First-principles data

At the PET-MAD-S 1.6 (machine-learned potential) level, V<sub>2</sub>In in Cmcm shows a Hill shear modulus of 67.42 GPa, an E<sub>VRH</sub> of 175.2 GPa, a Poisson's ratio ν<sub>H</sub> in the Hill approximation of 0.299, an isotropic aggregate V<sub>P</sub> of 5.563 km/s, an isotropic aggregate V<sub>S</sub> of 2.978 km/s and a Debye temperature (elastic) of 394.8 K.

According to DFT (r2SCAN), TiPtPb in F-43m has an isotropic aggregate V<sub>P</sub> of 4.071 km/s, an isotropic aggregate V<sub>S</sub> of 1.983 km/s and a Debye temperature (elastic) of 241.2 K.

According to MACE-MPA-0 (machine-learned potential), Mn<sub>3</sub>Co<sub>3</sub>Pt<sub>2</sub>Ni<sub>2</sub> in P4mm has a minimum optical phonon frequency ω<sub>min</sub> at the Γ point (imaginary modes negative) of 61.12 cm-1.

At the DFT (r2SCAN) level, Mo<sub>8</sub>Sn in I4/mmm (remark: doubtful: it includes the strain energy of another functional's geometry) shows an E<sub>f</sub> of 0.3 eV/atom.

According to DFT-PBEsol, RbAlS<sub>2</sub> in Ama2 has a k at 193 nm of 1.411.

According to DFT-PBEsol, Mg<sub>3</sub>Cu<sub>3</sub>Bi<sub>4</sub> in P-43m (remark: doubtful) has a near-Fermi-level density of states (DOS, window half-width ≈ 0.2 eV) of 0.365 states/eV per atom.

According to BEEF-vdW, Mg2Sc2Pd3Pt9 in Cm (Cm order with 42% unlike pairs) (remark: doubtful: it includes the strain energy of another functional's geometry) has an E<sub>f</sub> of -0.7 eV/atom.

According to DFT (r2SCAN), NiAu<sub>2</sub> in Cmmm (atomic ordering with Cmmm symmetry) has an energy difference ΔE with respect to the I4/mmm ordered configuration of 43.45 meV/atom.